Simulation summary

gaseous Zr(CH3)2F2 | ωB97X-D3(BJ) | net dipole moment 1.36 D
bilayer of GaSe-type In2SSe (S-In-In-Se from the bottom) with its upper layer shifted 5/6 of the cell's long diagonal from AbbA AccA stacking, sites lettered from the bottom, anions in capitals, AbbA BaaB is at 1/3 | r²SCAN+rVV10 (remark: not checked against measurements) | energy vs. the AbbA BaaB stacking 55.19 meV per unit cell | interlayer spacing d (between the facing atomic planes) 3.504 Å | electrostatic potential jump from the vacuum below to the vacuum above 356.0 mV
bare Ru(0001) surface, Al atom (bonded to N, and to 3 Ru of the surface) of intact adsorbed AlH3(NMe3), 0.99 nm⁻² coverage | PBEsol ΔSCF on r²SCAN+rVV10 geometries (remark: its lab check passed, but had no case like this; its calibration, in a metal, may not carry over) | Al 2p3/2 BE (vs. EF, one-point calibration to experiment) 73.17 eV
polar Pca2₁ phase of HfO2 with 6.25 cat.% Tb and compensating vacancies on 1.56% of O sites, zero external stress, one Hf30Tb2O63 SQS supercell, one domain, index 1 for the long axis and 3 for the polar axis, pointing along P relative to fluorite | DFT-LDA (remark: not checked against measurements) | elastic tensor component C11 405 GPa | elastic tensor component C22 397 GPa | elastic tensor component C33 387 GPa | elastic tensor component C23 135 GPa | elastic tensor component C13 133 GPa | elastic tensor component C12 166 GPa
solid Hf(C15H39N4Si3)(Me) (C15H39N4Si3 has SMILES C[Si](C)(C)[N-]CCN(CC[N-][Si](C)(C)C)CC[N-][Si](C)(C)C), molecular crystal, space group Pbca, 8 formula units per primitive cell, hypothetical packing copied from the Zr analogue | rev-vdW-DF2 | average length of the Hf–N bonds 2.184 Å | average length of the Hf–C bonds 2.274 Å | smallest intermolecular H–H separation 2.15 Å | shortest non-bonded C...H distance between molecules 2.77 Å | smallest intermolecular C–C separation 3.54 Å
alpha-aluminum oxide, copper interstitial adjacent to a zinc atom occupying an aluminum lattice site, in the q = 0 charge state | r2SCAN meta-GGA | Al Bader charge (one atom, 0.2 Å from the defect center) 2.48 e | O Bader charge (mean of 3 atoms, 1.7 Å from defect centre) -1.64 e | O Bader charge (mean of 3 atoms, 2.3 Å from defect centre) -1.62 e | O Bader charge (mean of 3 atoms, 3.4 Å from defect centre) -1.58 e | O Bader charge (mean of 3 atoms, 4.1 Å from defect centre) -1.66 e | Al Bader charge (one atom, 4.7 Å from the defect center) 2.51 e
gas-phase metathesis (C5H5)2MoH2 + TiCl4 → (C5H5)2MoHCl + TiHCl3 | ωB97M-V//ωB97X-D3(BJ) (remark: not checked against measurements; the saddle lies below the separated products) | singlet TS enthalpy relative to isolated reactants (T = 298 K) 78.4 kJ/mol
sinoite (disilicon dinitride oxide), potassium interstitial, in the lowest-energy configuration along its migration path | DFT (PBEsol) (remark: not checked against measurements) | lowest principal elastic dipole moment at charge +1 and EF = Ev (positive sign: defect expands the lattice) 4.7 eV | elastic dipole P_mid (intermediate eigenvalue, positive for outward expansion of the crystal), charge +1, EF = VBM 5.3 eV | largest principal elastic dipole component, q = +1, Fermi level referenced to and set at the VBM (positive sign for lattice dilation) 10.7 eV
reaction Ru(dmbd)(CO)3* → Ru(CO)3* + dmbd* on Al-terminated RuAl(100) precovered with 22.3 Ru per nm², 1.61 nm² cell, dmbd: 2,3-dimethylbutadiene | harmonic transition-state theory on optB88-vdW//rev-vdW-DF2 (remark: the same calculation in rev-vdW-DF2 missed its lab check on clean surfaces' barriers; an adsorbed state may be short-lived; it may split as it lands; the surface itself rearranges; the layer rearranges into a higher form than its reference, and a lower one may exist; the search may have missed a lower arrangement of the layer; no saddle was found on the path; may be too fast, as any rise to the separated fragments isn't counted) | log₁₀ of the forward rate constant kf (s⁻¹) at 200 °C 11.1 | log₁₀ of the forward rate constant kf (s⁻¹) at 300 °C 11.6 | log₁₀ of the forward rate constant kf (s⁻¹) at 400 °C 11.9
subsurface interstitial F under the Pd(111) surface, 1.7 F atoms/nm², most stable site 2.15 to 4.3 Å deep | RPBE on rescaled rev-vdW-DF2 geometries (remark: the same calculation in rev-vdW-DF2 missed its lab check on pure metals; a host atom moved far off its site) | formation energy of absorbed fluorine from HF(g) with ½ H2(g) as byproduct (negative means exothermic) 3.49 eV | energy relative to adsorbed F 2.79 eV
MoSi2 [I4/mmm], Fe migration by the vacancy mechanism, on Mo's site, paired with a vacancy of Mo, rich limits set by the pure elements or spontaneous vacancies, ignoring other compounds | optB86b-vdW on r²SCAN geometries (remark: the same calculation in r2SCAN missed its lab check; may not be converged with the cell's size; an upper bound; diffusion in real samples may be far faster) | Q with thermal equilibrium vacancies (Mo-rich limit) 9.32 eV | Q with thermal equilibrium vacancies (Si-rich limit) 7.94 eV
amorphous oxide with a metal composition of In:Ga:Zn = 4:1:1, Ga atom (with a share of the trapped electrons; neighbours O at 1.86, 1.91 and 1.96 Å; nearest metal In at 2.78 Å; 4.8 Å from the defect) at an O vacancy holding one H (charge -1; as H on metal; the missing O was bonded to 3 In; nearest metals In at 2.0 Å, In at 2.1 Å, In at 2.3 Å, In at 3.1 Å and In at 3.3 Å) | r2SCAN meta-GGA (remark: a learned potential made the glass; metals trap two of the electrons, and in HSE06 such forms are almost never as stable as charge +1; includes a lasting rearrangement of the glass) | sphere-projected s population difference for the same atom (defective minus defect-free) 0.13
Nb [Im-3m], S on Nb's site at the 1/2⟨111⟩ screw dislocation, Burgers vector 1/2⟨111⟩, line along ⟨111⟩, one defect per 8.5 Å of line | DFT (PBEsol) | nearest-neighbor distance of S at the dislocation core 2.52 Å | Löwdin atomic charge of S at the dislocation core -0.03 e | distance r from the core center, most stable site 1.9 Å | Voronoi excess volume of its most favourable core site before segregation 2.8 %
AuAl2 (purple gold) [Fm-3m, cubic], scandium atom occupying a gold lattice site, chemical-potential range limited by precipitation of the pure elements or by vacancies forming spontaneously, without other compounds as competing phases | RPBE on r²SCAN geometries (remark: not checked against measurements) | solution energy of Sc under Au-rich conditions, relative to bulk Sc 2.91 eV | solution energy of Sc under Al-rich conditions, relative to bulk Sc 1.66 eV
Ge(100)-2×1 with each dimer capped by one OH and one H and all OH aligned along one side of the row, etch step (*Ge)2(*GeH)Ge(OH) + HF(g) + HF(g) → (*Ge)2GeF(OH) + *GeH2 + HF(g) (HF breaking the Ge-Ge dimer bond, with a second HF as the proton's relay), at the Ge that loses its 2.51 Å bond, starting from O at 1.80 Å and Ge at 2.44, 2.45, 2.51 Å, 1.28 nm² surface cell | r²SCAN+rVV10 (remark: its k-points omit Γ, so the gap may be too wide) | vacuum-aligned HOMO level of the starting slab -5.08 eV | LUMO level of the slab before the etch step (E_vac = 0) -3.68 eV | E_HOMO − E_vac of the slab (after the step, any gaseous product desorbed) -5.11 eV | vacuum-aligned lowest unoccupied level of the product slab, free of gaseous products -3.64 eV
interstitial O in amorphous In-Zn oxide (In:Zn = 2:1), at a site where it rests at charge 0 as a peroxide ion, with O bonded to In at 2.21 Å, In at 2.27 Å, In at 2.27 Å, and O bonded to In at 2.09 Å, In at 2.36 Å, In at 2.64 Å, Fermi level at the conduction band minimum, against ½O2 | DD-PBE0 (remark: a learned potential made the glass; not checked against measurements, and a related check on crystals missed; one site in one model; includes a lasting rearrangement of the glass) | formation energy in charge state -2 -1.13 eV
SiH3SiH2 adsorbed on Ni/Si-terminated NiSi(111) precovered with 1.3 iPr-amd per nm², 1.54 nm² cell, iPr-amd: N,N'-diisopropylacetamidinate | rev-vdW-DF2 (remark: this method missed its lab check on clean surfaces) | formation energy w.r.t. SiH4(g) + H2(g) -1.06 eV
β-Si3N4(0001) with mixed NH2 (6.0 per nm²) and NH (6.0 per nm²) termination, reaction N-WCl4* + N2H4 → N-WCl3(NHNH2)* + HCl (co-reactant's ligand exchange; following N-H* + WCl5 → N-WCl4* + HCl; the grafted W is bonded to one N of the surface; one surface proton has also moved), 1.50 nm² simulation cell | RPBE//r²SCAN+rVV10 (remark: not checked against measurements) | adsorption energy prior to reaction, negative for binding -0.43 eV | energy of the separated products relative to the separated reactants 0.73 eV | ΔE_rxn from the separated reactants to the separated products, at the most favourable site found 0.46 eV | energy of the adsorbed products relative to the separated reactants, before desorption 0.62 eV | product desorption energy 0.11 eV
reaction Al(CH3)3* → Al(CH3)2* + CH3* on Al-terminated Al3Ti(110) precovered with 3.6 N(CH3)2 per nm², periodic surface cell of 1.4 square nanometres | r²SCAN+rVV10//rev-vdW-DF2 (remark: this method puts whole depositions too far uphill; an adsorbed state may be short-lived; it may split as it lands; the layer rearranges into a higher form than its reference, and a lower one may exist) | energy change of the surface reaction, each species adsorbed on its own -0.26 eV
Ti2N [P42/mnm], Br trapped at a vacancy of Ti, Br next to 4 N and 5 Ti | RPBE on rescaled r²SCAN geometries (remark: not checked against measurements) | ZPE-uncorrected E_bind(Br_i–vacancy) with attraction taken as positive 3.38 eV | Br–vacancy binding energy (relative to interstitial Br, positive for attraction, with r2SCAN ZPE correction) 3.38 eV
bare (100)-oriented TiN surface, one impact of a neutral 25 eV Xe atom, normal incidence, on a line 1.08 Å from N at the top and 1.12 Å from Ti 0.2 Å below the top, slab at 0 K, depth measured down from the highest host atom, negative above it | r²SCAN molecular dynamics (remark: one trajectory, not a mean) | substrate kinetic energy Ek at 60.6 fs 6.15 eV | substrate kinetic energy Ek at 102.7 fs 5.44 eV | substrate kinetic energy Ek at 175.7 fs 6.04 eV | substrate kinetic energy Ek at 198.1 fs 6.55 eV | substrate kinetic energy Ek at 216.1 fs 6.88 eV | substrate kinetic energy Ek at 250.6 fs 4.71 eV
CH2C(CH2)N* → CH2C(CH)N* + H* on η2-CuAl(001) (Al/Cu-terminated, axis convention b < c < a) | optB88-vdW//rev-vdW-DF2 (remark: not checked against measurements; the surface itself rearranges) | energy change of the surface reaction, each species adsorbed on its own 1.06 eV
hydrolysis of the Si–H bond of the silicon cluster model Si(SiH3)3-H in water, extra explicit H2O: 4, medium: pure water, mechanism: associative | ωB97M-V/SMD//B3LYP-D4 (remark: this method missed its lab check) | Gibbs free energy barrier at 25 °C (largest rise from the reactants or any preceding minimum) 127.8 kJ/mol | log10 of the per-bond transition state theory rate in s⁻¹ at 25 °C in pure H2O -9.6
ordered Hf0.5Zr0.5O2 [Pc, monoclinic], tungsten atom occupying a hafnium lattice site adjacent to a silicon atom occupying a hafnium lattice site, polar orthorhombic phase, Hf and Zr in alternate (001) planes, charge -1, spin 3/2, about C1 symmetry, nucleus: Hf with 7 O at 2.04 to 2.31 Å, 3.44 Å from the atom with the most spin | HSE06 hybrid DFT (remark: hardly checked against measurements for such a metal; the isotropic part lacks core polarization) | isotropic hyperfine coupling constant of ¹⁷⁷Hf 4.92 MHz | axial part (A∥ − A_iso)/2 of the ¹⁷⁷Hf hyperfine tensor 0.21 MHz
a-Ga-Zn-O (cation ratio Ga:Zn = 2:1), O atom (bonded to 3 Ga; 3.22 Å from the defect) at an O vacancy with two H 3.4 and 5.8 Å away (charge +2; as one H on metal and a hydroxyl; the missing O was bonded to 2 Ga and 1 Zn; the metals nearest to the vacant site are Ga at 1.7 Å, Ga at 2.0 Å, Zn at 2.2 Å, Ga at 3.3 Å and Zn at 3.4 Å) | LAK on r²SCAN geometries (remark: such values missed their lab check; a learned potential made the glass; includes a lasting rearrangement of the glass) | C_Q(¹⁷O) 5.70 MHz
MgO [Fm-3m], F on O's site next to interstitial H, charge +1, spin 1/2, about C3v symmetry, nucleus: Mg with 1 H at 2.00 Å and 6 O at 2.08 to 2.16 Å, 2.0 Å from the atom with the most spin | r²SCAN on HSE06 geometries (remark: this charge is never the stable one; the isotropic part lacks core polarization) | isotropic HFCC of magnesium-25 3.07 MHz | anisotropic ²⁵Mg hyperfine coupling constant b (A∥ = a + 2b) -0.17 MHz
hydroxylated wurtzite ZnO(0001) (5.6 bridging OH/nm²), Si atom (bonded to H and 3 Cl, and to O of the surface) of intact adsorbed SiHCl3, 0.92 nm⁻² coverage | r²SCAN on r²SCAN+rVV10 geometries (remark: the slab has an unscreened polarization field; at best metastable, as a reacted form is lower; a bond of the surface opens) | ground-state Bader charge of Si 2.85 e | Bader charge of Si with the core hole (hole charge included) 2.20 e | gain in QTAIM electron population of the adsorbate due to the core hole (exaggerates the charge transfer) 0.31
gas-phase reaction CoCp(CO)2 + Si(OH)(OSiH3)3 → Co(OH)(CO)2 + Si(OSiH3)3(cyclo[CHCHCHCHCH]), second reactant: a molecular model of a lone silanol; surface modeled: silica | PW6B95-D3(BJ)//ωB97X-D3(BJ) (remark: not checked against measurements; another of the model's groups binds in the highest saddle, which may lie too low) | singlet TS enthalpy relative to isolated reactants (T = 298 K) 243.8 kJ/mol
the product complex of the gas-phase ligand exchange WO(CH3)F3 + Al(CH3)3 → WO(CH3)2F2 + Al(CH3)2F, singlet | PW6B95-D3(BJ)//ωB97X-D3(BJ) (ωB97X-V for some structures) (remark: not checked against measurements) | relative enthalpy ΔH at 298 K (isolated reactants taken as zero) -174.7 kJ/mol
CH3C(C)CH2* → CH2C(C)CH2* + H* on the Al-terminated D0₂₃ ZrAl3(110) surface | rev-vdW-DF2 (remark: this method missed its lab check) | forward barrier Ea,fwd, referenced to the adsorbed reactant 1.10 eV
AlH(N(CH3)3) adsorbate on the Al-terminated (100) surface of NiAl | rev-vdW-DF2 | shortest Al(adsorbate)–Al(surface) bond length 2.62 Å | smallest bond length between H of the adsorbate and Al of the surface 1.72 Å | length of the Al–N bond in the adsorbed state 2.07 Å | length of the C–N bond in the adsorbed state 1.48 Å | length of the Al–H bond in the adsorbed state 1.79 Å
zircon-type hafnium orthosilicate, nitrogen atom occupying an oxygen lattice site adjacent to an aluminum atom occupying a silicon lattice site, charge +3, spin 1/2, about C1 symmetry, nucleus: O with 1 Si at 1.63 Å and 2 Hf at 2.14 to 2.22 Å, 3.14 Å from the atom with the most spin | PBEsol on HSE06 geometries | isotropic ¹⁷O HFCC -1.50 MHz | ¹⁷O anisotropic hfi parameter (A∥ − a)/2 -1.19 MHz | CQ(¹⁷O) -2.21 MHz | spin density integrated over the atom's Voronoi cell 0.007 electrons